First-principles data

[PBEsol] rock-salt MgSe [Fm-3m]: cell volume per atom = 20.2 Å³/atom
[PET-OMat-S (machine-learned potential)] ordered Mg0.5Hg0.5S [P-4m2]: cell volume per atom = 24.9 Å³/atom
[SG4] Hf2ZnN [P6_3/mmc]: cell volume per atom = 15.2 Å³/atom
[PBEsol+D3] SrAuO2 [C2/m]: cell volume per atom = 15.4 Å³/atom
[vdW-DF-cx] Mg2NiN2 [C2/m], +3% biaxial strain in the (001) plane (remark: doubtful: it relaxed to a cell whose proportions differ from the given one's by over 8%): cell volume per atom = 12.4 Å³/atom
[PBEsol] MnCo2Al [Fm-3m], +1.6% biaxial strain in the (001) plane: cell volume per atom = 11.3 Å³/atom
[r2SCAN] TaCrMn [Imma]: cell volume per atom = 13.6 Å³/atom
[PBEsol] ordered Cd0.5Hg0.5S0.25Se0.75 [Pm]: cell volume per atom = 27.6 Å³/atom